First-principles data

- germanium vacancy close to the Ge(001)/Al2O3 interface, in Ge, 4.7 Å from interface 1 (upper Ge(001) face in contact with Al2O3), site coordinated by 4 Ge: HISS (remark: one site in one model; one charge is only metastable; includes a wider rearrangement of the stack; not converged with the cell's size; the same calculation in HSE06 missed its lab check) transition level above valence band of Ge (-3/-4) 1.09 eV
- interstitial H near the interface of pseudomorphic Ge on Si(001), interface 1, 7.3 Å deep in Ge, 2 bonded Ge neighbours when charged +1, 1 when charged -1: r²SCAN (remark: one site in one model; one charge is only metastable; the same calculation in HSE06 missed its lab check) transition level above valence band of Ge (+1/-1) -0.17 eV
- near-interface H interstitial in HfO2/Ge(001), 0.5 Å into the Ge from interface 2, the lower (001) face of Ge against HfO2, bonded to 1 O at charge +1, bonded to 1 O at charge -1: HSE06 (remark: one site in one model; one charge is only metastable; the H stays a proton, with its electrons on the stack's own atoms; its depth differs with its charge; this method missed its lab check) transition level above valence band of Ge (+1/-1) 0.81 eV, transition level below conduction band of Ge (+1/-1) -0.15 eV, transition level above valence band of amorphous HfO2 (+1/-1) 2.61 eV, transition level below conduction band of amorphous HfO2 (+1/-1) 2.95 eV, transition level above valence band of Ge (0/-1) -1.61 eV, transition level below conduction band of Ge (0/-1) 2.27 eV
- a Ge vacancy near the interface of GeO2 on Ge(001), 7.9 Å into the Ge from interface 1, at a site bonded to 4 Ge: TASK (remark: one site in one model; not converged with the cell's size; the same calculation in HSE06 missed its lab check) transition level above valence band of Ge (-1/-2) 0.19 eV, transition level above valence band of Ge (-2/-3) 0.64 eV